compound, system, theory, frequency at which the normalised accumulated lattice thermal conductivity for 100 nm crystallites reaches 50% [1/cm], frequency at which the normalised accumulated lattice thermal conductivity for 100 nm crystallites reaches 90% [1/cm]
ZrCuSiAs-type LaMnAsO, at 300 K, DFT-r2SCAN, 81, 320